Calculated properties

Compound  System  Functional  Remark  Result
one H atom captured in an O vacancy in a-InGaZnO_x (In:Ga:Zn = 2:1:1)  Fermi level at the conduction band minimum, against ½O2 and ½H2  HSE06 (relaxed in HSE06)  a learned potential made the glass; not checked against measurements; some of its traps are shallow in r2SCAN, and may ionise in a larger cell  SD of E_form over sites (charge state -1) 0.50 eV
F on O's site in amorphous In-Ga-Zn oxide (In:Ga:Zn = 1:3:2)  Fermi level at the conduction band minimum, against ½F2 and ½O2  HSE06  a learned potential made the glass; not checked against measurements  SD of E_form over sites (charge state +1) 0.46 eV